First-principles data

Crystal, Space group, System, Functional, Remark, Result
bare rutile SnO2(110), -, "ordered monolayer of the thiol C12H10S (R-SH → RS* + H*, R = biphenyl-4-yl, H* on a surface anion), 3.11 molecules per nm², 2 per cell", rev-vdW-DF2, this kind of calculation missed its lab check; sensitive to the slab's thickness, "SAM thickness (uncoated surface's top atom to molecules' top atom, H atoms excluded) 7.0 angstrom"
beta-silicon nitride, P6_3/m, "Ag_{i}, charge 0, spin 1/2, about C3h symmetry, nucleus: N with 3 Si at 1.74 to 1.75 Å, 2.86 Å from the atom with the most spin, mean of 6 alike", hybrid DFT (HSE06), -, Np↑ − Np↓ in the atom's PAW sphere 0.013 electrons
fluorinated m-HfO2(-111) slab with 18.3 F atoms per nm² of surface, -, "C atom (bonded to 3 H, and to Hf of the surface) of intact adsorbed InMe3, θ = 0.76 nm⁻²", r2SCAN on r2SCAN+rVV10 geometries, "the surface is metastable, as it has a lower form; partly dissociated, with a bond stretched by over 18%; at best metastable, as a reacted form is lower; a bond of the surface opens", "ground-state Bader charge of C -0.51 e; Q_Bader of C (final state, incl. core-hole charge) -1.28 e; number of electrons gained by the adsorbate on core-hole formation from Bader analysis, which overestimates the charge transfer 0.27"
amorphous InGaZnO_x (In/Ga/Zn molar ratio 1/1/4), -, "Zn atom (with a share of the trapped electrons; neighbours O at 2.04, 2.07 and 2.11 Å; nearest metal Zn at 2.67 Å; 1.57 Å from the defect) at an O vacancy with one H 3.4 Å away (charge -1; as H on metal; the missing O was bonded to 1 Ga and 2 Zn; the metals nearest to the vacant site are Zn at 1.6 Å, Zn at 1.7 Å, Zn at 2.1 Å, Zn at 2.2 Å and Zn at 3.3 Å)", r2SCAN ΔSCF, "not checked against measurements; a learned potential made the glass; it may ionize in a larger cell; metals trap two of the electrons, and in HSE06 such forms are almost never as stable as charge +1; includes a lasting rearrangement of the glass; without the cell's charged background, about 0.2 eV higher per unit of positive charge", Zn 2p core-level binding energy shift relative to the Zn average in the defect-free film -0.01 eV
"slab model of the antipolar orthorhombic Pbca Hf0.5Zr0.5O2 (001) surface (free-standing, 6 cation layers)", -, "indexed with a 10.0 × 5.2 × 5.1 Å unit cell, Hf and Zr alternating plane by plane, unpassivated faces, 2 Gd at Hf sites plus 1 vacant O site per 53 Å² cell, dopants in the next-to-outermost cation layer", r2SCAN+rVV10, not checked against measurements; includes a lasting rearrangement of the host; the k-mesh can miss a band edge; 4f levels left out, ionization potential (IP) at the face nearest the dopants 7.85 eV; ionisation energy of the far face 6.73 eV; E_vac − E_CBM at the surface near the dopants 4.23 eV; surface electron affinity on the side of the slab furthest from the dopant atoms 3.10 eV; theoretical band gap (counting any surface states) 3.6 eV
4H-SiC (P63mc) with Tl on 1.56% of the Si sites (7.6×10²⁰ cm⁻³), -, "periodic array of neutral dopants, site beside 4 C (hexagonal), at the undoped r2SCAN lattice, site symmetry 3m, no spin-orbit coupling", TASK on r2SCAN geometries, "not checked against measurements; another form is close in energy, and other methods may prefer it; its carriers are neither clearly free nor bound; the valence band edge is ill-defined", "doping-induced shift of the lowest level of the split valence band edge (majority spin) -0.214 eV; weight of the valence band maximum (VBM) state in its lowest split level, majority spin 39 %; shift of the second-lowest majority-spin VBM-derived level upon doping 0.148 eV; majority-spin spectral weight carried by the second-lowest level arising from the splitting of the valence band maximum (VBM) 58 %"
gaseous tBuCOOH, -, name: pivalic acid, binary-encounter-Bethe (BEB) theory on G0W0 levels//ωB97X-D3(BJ), this method missed its lab check, maximum total ionisation cross section by electron impact 16.4 Å²
vitreous TiSi2O6, -, "one CO2 molecule, most stable location in one simulation box, center-to-nearest-atom distance in undisturbed glass: 3.13 Å, shortest contact: O···Ti 2.54 Å", r2SCAN+rVV10, "not checked against measurements; a learned potential made the glass; for the intact gas, which may also react with the glass", "E_sol (vs. free gas, < 0 if bound) -0.62 eV; ZPE correction to the solution energy 0.03 eV"
bare (0001)-oriented ruthenium surface, -, "Hf atom (bonded to 4 N, and to 2 Ru of the surface) of intact adsorbed Hf(NEt2)4, θ = 0.63 nm⁻²", PBEsol ΔSCF on r2SCAN+rVV10 geometries, not checked against measurements; less sure for a transition metal in a compound, "core-level Hf 4f7/2 binding-energy shift (relative to Hf bonded to 4 N in gaseous Hf(NEt2)4, after adding the adsorbate-free surface's work function) 0.44 eV"
"Co(CO)3(NO)(ads) → Co(CO)3(ads) + NO(ads) on CoAl(110) (Al/Co termination, Al precoverage 14.3 nm⁻²)", -, surface cell area 0.91 nm², harmonic transition-state theory on r2SCAN+rVV10//rev-vdW-DF2, "the same calculation in rev-vdW-DF2 missed its lab check on clean surfaces' barriers; the surface itself rearranges; the layer rearranges into a lower form than its reference; an adsorbed state may be short-lived; only an estimate, as no saddle converged; the slab's lower magnetic state isn't used; may be too fast, as any rise to the separated fragments isn't counted", log10 of the rate constant of the forward reaction in s⁻¹ at 200 °C 8.4; log10 of the rate constant of the forward reaction in s⁻¹ at 300 °C 9.2; log10 of the rate constant of the forward reaction in s⁻¹ at 400 °C 9.7
W (tungsten), Im-3m, Cd_{W}, PBEsol on r2SCAN geometries, not checked against measurements, E_sol(Cd) vs. bulk Cd 2.24 eV
the gas-phase dissociative ionization e⁻ + TeMe(NiPr2) → TeMe⁺ + NiPr2 + 2 e⁻, -, -, PBE0-D3(BJ)//ωB97X-D3(BJ), not checked against measurements, thermodynamic threshold (T = 0 K) 9.96 eV
acetylacetone (enol) adsorbed on bare ZrN(100), -, "coverage 0.73 per nm², intact", vdW-DF2, -, "shortest interfacial O-Zr bond, adsorbate O to substrate Zr 2.14 angstrom"
NbN (niobium nitride), P-6m2, "vacancy-mediated osmium diffusion, replacing niobium, with a niobium-site vacancy as its partner", RPBE on r2SCAN geometries, the same calculation in r2SCAN missed its lab check, Q at fixed vacancy concentration 2.09 eV
bare (111)-oriented copper surface, -, "N atom (bonded to 2 H and N, and to Cu of the surface) of intact adsorbed tBuNHNH2, θ = 1.14 nm⁻²", r2SCAN+rVV10, -, d_N-H 1.02 angstrom; d(N–N) 1.45 angstrom; interatomic distance of the N-Cu bond (adsorbate to substrate) 2.11 angstrom; Δz above the uppermost heavy atom of the adsorbate-free surface 2.1 angstrom
α-Al2O3, R-3c, "Hf on Al's site next to a vacancy of Al, charge +2, spin 2, about C1 symmetry, nucleus: O with 3 Al at 1.89 to 1.96 Å, 3.22 Å from the atom with the most spin", DD-PBE0 on HSE06 geometries, the ground state is unsure, ¹⁷O hyperfine coupling (Axx + Ayy + Azz)/3 -14.4 MHz; uniaxial hyperfine constant b of the oxygen-17 nucleus (A∥ = a + 2b) -31.9 MHz; e²qQ/h for ¹⁷O -13.9 MHz; atomic spin population (Voronoi partitioning) 0.835 electrons
amorphous indium gallium oxide with an atomic In:Ga ratio of 1:2, -, "O atom (bonded to 3 In and 1 Ga; 3.74 Å from the defect) at interstitial H (charge -1; as H on metal; nearest metals Ga at 1.5 Å, Ga at 1.9 Å, Ga at 2.8 Å, In at 3.0 Å and Ga at 3.1 Å)", LAK on r2SCAN geometries, such values missed their lab check; a learned potential made the glass; usually not the lowest form at this charge, ¹⁷O quadrupole coupling C_Q (eQV_zz/h) 1.24 MHz
AlIr, Pm-3m, "vacancy-mediated tungsten diffusion, replacing aluminum, with an aluminum-site vacancy as its partner", DFT (r2SCAN), not checked against measurements; the ideal crystal is unstable in this method; activation energies built on it missed their lab check, "migration barrier in all three dimensions 3.72 eV; highest saddle-point energy for solute jumps, relative to the most stable solute–vacancy pair 3.72 eV"
bcc Mo Σ5 (210)[001] symmetrical tilt grain boundary with Na impurity, -, 0.89 nm² per solute atom, RPBE, only its sign in r2SCAN was checked against measurements, "Rice-Wang change in work of separation per solute atom, solute at its most stable site on either fracture surface (negative if embrittling) -3.27 eV"
gaseous SnCl2Br, -, name: bromodichlorotin, G0W0@ωB97X-D3(BJ)//ωB97X-D3(BJ), not checked against measurements, "EB of occupied level 7 (numbered from the HOMO, degenerate levels grouped) 13.2 eV; EB of occupied level 8 (numbered from the HOMO, degenerate levels grouped) 13.4 eV; EB of occupied level 9 (numbered from the HOMO, degenerate levels grouped) 13.5 eV; EB of occupied level 10 (numbered from the HOMO, degenerate levels grouped) 13.8 eV; EB of occupied level 11 (numbered from the HOMO, degenerate levels grouped) 16.4 eV; EB of occupied level 12 (numbered from the HOMO, degenerate levels grouped) 16.9 eV"
wurtzite gallium nitride, -, "Be_{Ga}-V_{N} complex, net magnetization 0 μB (q = +2), 1 μB (q = +1)", DFT (r2SCAN), one charge is never the lowest (negative U), ΔQ (+2/+1) 4.08 amu^½ Å; largest shift in atomic position between the relaxed +2 and +1 charge states 0.28 angstrom
diamond-cubic Ge, Fd-3m, "Bi on Ge's site next to P on Ge's site, at the measured lattice, charge +1, spin 1/2, about Cs symmetry, nucleus: P with 3 Ge at 2.37 to 2.38 Å and 1 Bi at 2.76 Å, part of the defect and with the most spin", DD-PBE0 on HSE06 geometries, this charge is never the stable one; the isotropic part lacks core polarization, isotropic ³¹P hyperfine coupling constant 393 MHz; ³¹P anisotropic hyperfine coupling constant b (A∥ = a + 2b) 61.1 MHz
clean AlN(10-10) slab, -, "reaction B(C2H5)3(g) → B(C2H5)2* + C2H5* (dissociative adsorption; B(C2H5)2 goes to the N atom and C2H5 to the Al atom) at two bonded surface atoms (bare Al and bare N), 1.23 nm² supercell", r2SCAN+rVV10, -, "out-of-plane dipole moment change per cell from the starting surface to the transition state (outward positive) 0.30 e Å; dipole change Δp along the outward normal, adsorbed products vs. surface before the step 0.29 e Å"
single oxygen vacancy near the interface between (100)-oriented orthorhombic HfO2 and the amorphous SiO2 beneath it, -, "0.7 Å from interface 1, on the orthorhombic HfO2 side", DFT (r2SCAN), one site in one model; one charge is only metastable; the same calculation in HSE06 missed its lab check, (-1/-2) charge transition level above the VBM of orthorhombic HfO2 5.14 eV
galena (PbS), Fm-3m, Mo on Pb's site, hybrid DFT (HSE06), this charge state isn't settled, "nearest-neighbour Mo–S distance, charge state +1 2.54 angstrom; Mo off-site displacement, q = +1 0.03 angstrom"
zinc-blende indium phosphide, F-43m, "Cu_{In}, net magnetization 1 μB (q = -1), 0 μB (q = -2)", HISS, -, ΔQ (-1/-2) 2.16 amu^½ Å; largest shift in atomic position between the relaxed -1 and -2 charge states 0.07 angstrom
diamond cubic silicon, Fd-3m, "Al_{Si}-Se_{Si} complex, charge 0, spin 1/2, about C3v symmetry, nucleus: Si with 4 Si at 2.36 Å, 3.86 Å from the atom with the most spin, mean of 3 alike", hybrid DFT (HSE06), probably depends on the cell's size; the isotropic part lacks core polarization, isotropic hyperfine constant a(²⁹Si) -11.9 MHz; ²⁹Si dipolar hyperfine coupling T (A∥ = a_iso + 2T) -0.67 MHz
the gas-phase dissociative electron attachment e⁻ + Ti(GeH3)Cl3 → TiCl3⁻ + GeH3, -, -, CCSD(T)//ωB97X-D3(BJ), not checked against measurements; some of this molecule's thresholds have a large triples correction, thermodynamic threshold (T = 0 K) -0.17 eV
"hydroxylated wurtzite ZnO(0001), with 5.6 bridging OH per nm²", -, "ordered monolayer of the aminosilane C16H37NSi (O-H* + R-SiMe2(NMe2) → O-SiMe2R* + HNMe2, R = dodecyl)", BEEF-vdW on rev-vdW-DF2 geometries, this kind of calculation missed its lab check; the polar slab has an unscreened field, "surface coverage giving the lowest energy per molecule, out of 2.22 and 2.77 2.77 molecules/nm²"
surface reaction CH3CH(CH3)OH_ads → CH3CH(CH2)OH_ads + H_ads on Rh(111) with 6.0 × 10¹⁴ cm⁻² of preadsorbed Cl, -, surface cell area 1.01 nm², harmonic transition-state theory on optB88-vdW//rev-vdW-DF2, "the same calculation in rev-vdW-DF2 missed its lab check on clean surfaces' barriers; may be too fast, as any rise to the separated fragments isn't counted", log10 of the rate constant of the forward reaction in s⁻¹ at 200 °C 3.2; log10 of the rate constant of the forward reaction in s⁻¹ at 300 °C 4.6; log10 of the rate constant of the forward reaction in s⁻¹ at 400 °C 5.7
Si interstitial in a-Ru80P20, -, "relaxed from the largest voids, site-averaged", DFT (r2SCAN), not checked against measurements; a learned potential made the glass, incorporation energy with respect to bulk Si -0.59 eV
"Y- and F-doped o-Hf0.5Zr0.5O2 (Pca2₁), Y on 3.12% of cation sites and F on 1.56% of anion sites", -, "fully relaxed (zero stress), one Zr16Hf15YO63F SQS realization, single ferroelectric domain, Voigt axes 1 ∥ long lattice vector and 3 ∥ P counted from fluorite", DFT (LDA), not checked against measurements, "piezoelectric strain coefficient d33 -3.0 pm/V; piezoelectric strain coefficient d31 -1.0 pm/V; piezoelectric strain coefficient d32 -2.3 pm/V; piezoelectric strain coefficient d15 -1.7 pm/V; piezoelectric strain coefficient d24 8.2 pm/V; thin-film piezoelectric coefficient d33,f along c, substrate-clamped -4.13 pm/V"